## BiCa<sub>4</sub>OSb [I4mm]
r²SCAN+rVV10 results
calcium phonon band centre: 175 1/cm
bismuth phonon band centre: 76 1/cm
antimony phonon band centre: 103 1/cm
oxygen phonon band centre: 307 1/cm

## ClCsMn<sub>2</sub>O<sub>7</sub>V<sub>2</sub> [Pma2]
r²SCAN+U results
cesium phonon band centre: 46 1/cm
manganese phonon band centre: 170 1/cm
vanadium phonon band centre: 413 1/cm
oxygen phonon band centre: 420 1/cm
chlorine phonon band centre: 144 1/cm

## CsZn4P3 [P4/mmm]
r2SCAN meta-GGA results
cesium phonon band centre: 57 1/cm
zinc phonon band centre: 125 1/cm
phosphorus phonon band centre: 247 1/cm

## Be<sub>2</sub>CuGaS<sub>4</sub> [I-42m]
r2SCAN meta-GGA results
copper phonon band centre: 134 1/cm
beryllium phonon band centre: 465 1/cm
gallium phonon band centre: 191 1/cm
sulfur phonon band centre: 293 1/cm

## GaLiO<sub>8</sub>Rh<sub>4</sub> [F-43m]
r2SCAN meta-GGA results
lithium phonon band centre: 378 1/cm
gallium phonon band centre: 233 1/cm
rhodium phonon band centre: 260 1/cm
oxygen phonon band centre: 492 1/cm

## AlCa<sub>2</sub>O<sub>6</sub>Pt [P2<sub>1</sub>/c]
r2SCAN meta-GGA results
calcium phonon band centre: 216 1/cm
platinum phonon band centre: 207 1/cm
aluminum phonon band centre: 364 1/cm
oxygen phonon band centre: 438 1/cm

## HoNiC2 [Amm2, orthorhombic]
r2SCAN meta-GGA results
holmium phonon band centre: 118 1/cm
nickel phonon band centre: 237 1/cm
carbon phonon band centre: 603 1/cm

## AlPSeZn [R3m]
r2SCAN meta-GGA results
zinc phonon band centre: 149 1/cm
aluminum phonon band centre: 306 1/cm
phosphorus phonon band centre: 303 1/cm
selenium phonon band centre: 164 1/cm

## V3S4 [P63/m]
r2SCAN meta-GGA results
vanadium phonon band centre: 207 1/cm
sulfur phonon band centre: 281 1/cm

## Co<sub>4</sub>Se<sub>8</sub>Sn [F-43m]
r2SCAN meta-GGA results
cobalt phonon band centre: 231 1/cm
tin phonon band centre: 145 1/cm
selenium phonon band centre: 166 1/cm

## Ba<sub>2</sub>OTe [Cmcm]
r²SCAN+rVV10 results
barium phonon band centre: 86 1/cm
oxygen phonon band centre: 277 1/cm
tellurium phonon band centre: 80 1/cm

## AgAlSe<sub>4</sub>Si [I-4]
r²SCAN+rVV10 results
silver phonon band centre: 78 1/cm
aluminum phonon band centre: 305 1/cm
silicon phonon band centre: 364 1/cm
selenium phonon band centre: 151 1/cm

## Cu2O3 [Fdd2]
r2SCAN meta-GGA results
copper phonon band centre: 266 1/cm
oxygen phonon band centre: 474 1/cm

## kyawthuite (bismuth antimonate) [C2/c]
r2SCAN meta-GGA results
bismuth phonon band centre: 100 1/cm
antimony phonon band centre: 231 1/cm
oxygen phonon band centre: 428 1/cm

## N<sub>3</sub>RuSr [P2/m]
r2SCAN meta-GGA results
strontium phonon band centre: 125 1/cm
ruthenium phonon band centre: 195 1/cm
nitrogen phonon band centre: 541 1/cm

## NiSc<sub>2</sub> [Fd-3m]
r2SCAN meta-GGA results
scandium phonon band centre: 186 1/cm
nickel phonon band centre: 125 1/cm

## Ni2MnPtO8 [P2/m]
r²SCAN+U results
nickel phonon band centre: 295 1/cm
manganese phonon band centre: 281 1/cm
platinum phonon band centre: 195 1/cm
oxygen phonon band centre: 450 1/cm

## Mg<sub>2</sub>MnO<sub>6</sub>Ta [P1]
r²SCAN+U results
magnesium phonon band centre: 324 1/cm
manganese phonon band centre: 277 1/cm
tantalum phonon band centre: 176 1/cm
oxygen phonon band centre: 451 1/cm

## Ni<sub>2</sub>SbSnTi<sub>2</sub> [I-42d]
r2SCAN meta-GGA results
titanium phonon band centre: 212 1/cm
nickel phonon band centre: 194 1/cm
tin phonon band centre: 149 1/cm
antimony phonon band centre: 149 1/cm

## Li<sub>4</sub>MoO<sub>5</sub> [P-1]
r2SCAN meta-GGA results
lithium phonon band centre: 356 1/cm
molybdenum phonon band centre: 264 1/cm
oxygen phonon band centre: 443 1/cm

## Ba<sub>5</sub>O<sub>9</sub>Pt<sub>2</sub> [P321]
r2SCAN meta-GGA results
barium phonon band centre: 102 1/cm
platinum phonon band centre: 188 1/cm
oxygen phonon band centre: 377 1/cm

## BaGe<sub>2</sub>Mg<sub>2</sub> [I4/mmm]
r2SCAN meta-GGA results
barium phonon band centre: 81 1/cm
magnesium phonon band centre: 218 1/cm
germanium phonon band centre: 131 1/cm

## Ge<sub>4</sub>O<sub>9</sub>Sr [P321]
r2SCAN meta-GGA results
strontium phonon band centre: 98 1/cm
germanium phonon band centre: 294 1/cm
oxygen phonon band centre: 494 1/cm

## RuO2 [P42/mnm]
r2SCAN meta-GGA results
ruthenium phonon band centre: 249 1/cm
oxygen phonon band centre: 484 1/cm

## F<sub>2</sub>Hg<sub>3</sub>S<sub>2</sub> [I2<sub>1</sub>3]
r2SCAN meta-GGA results
mercury phonon band centre: 71 1/cm
sulfur phonon band centre: 277 1/cm
fluorine phonon band centre: 138 1/cm

## CaLa<sub>2</sub>Se<sub>4</sub> [P2/m]
r²SCAN+rVV10 results
calcium phonon band centre: 161 1/cm
lanthanum phonon band centre: 111 1/cm
selenium phonon band centre: 124 1/cm

## Ag4P2S7 [C2/c]
r2SCAN meta-GGA results
silver phonon band centre: 64 1/cm
phosphorus phonon band centre: 388 1/cm
sulfur phonon band centre: 246 1/cm

## sodium bisulfate [P2<sub>1</sub>/c]
r2SCAN meta-GGA results
sodium phonon band centre: 171 1/cm
hydrogen phonon band centre: 1661 1/cm
sulfur phonon band centre: 677 1/cm
oxygen phonon band centre: 504 1/cm

## Rh<sub>3</sub>S<sub>4</sub>V [P-43m]
r2SCAN meta-GGA results
rhodium phonon band centre: 137 1/cm
vanadium phonon band centre: 320 1/cm
sulfur phonon band centre: 294 1/cm

## alpha-cesium bifluoride
r2SCAN meta-GGA results
cesium phonon band centre: 59 1/cm
hydrogen phonon band centre: 1269 1/cm
fluorine phonon band centre: 216 1/cm

## BRh<sub>6</sub>Ti<sub>2</sub> [Fm-3m]
r2SCAN meta-GGA results
titanium phonon band centre: 188 1/cm
rhodium phonon band centre: 176 1/cm
boron phonon band centre: 635 1/cm

## Ba<sub>3</sub>MgSi<sub>2</sub> [Ibam]
r2SCAN meta-GGA results
average phonon frequency ⟨ω⟩: 130 1/cm
T<sub>D</sub> derived from the average phonon frequency: 249 K
width of the largest phonon bandgap: 16 1/cm
zero-point vibrational energy (ZPVE): 24.2 meV per atom
specific isochoric heat capacity c<sub>v</sub> at T = 298 K: 0.292 J/(g K)